First-principles data

crystal, symmetry, system, method, remark, electron affinity [eV], experiment
LuYO4, Cm, "(010) surface, 5.4 Å film", TM, "doubtful: the run may have ended in a false, metastable or unconverged electronic or spin state", 2.50, -
Ir2NiO6(001) surface, "P42/mnm, tetragonal", d_slab = 4.6 Å, HSE06, doubtful, 4.74, -
Ba6PtS5(010) surface, "C2/m, monoclinic", d_slab = 20.1 Å, SCAN+rVV10, -, 2.10, -
tin disulfide, "R-3m, rhombohedral", "2D sheet, 2 monolayers", r2SCAN+rVV10, -, 5.24, SnS2 (P-3m1): electron affinity = 4.24 eV